crystal & space group & system & method & remark & result \\
\hline
Ga₃P₂As & Pmn2₁ & - & SOGGA & - & theoretical widest gap near the Fermi level 1.141 eV; theoretical gap between filled and empty levels 1.141 eV \\
Na2TiNi2S4 & P-1 & Pt substituting for Ni, 1 in 6 & HSE06 & doubtful: the cell isn't fully relaxed & density of states within about 0.4 eV of the Fermi level 0.054 states/eV per atom \\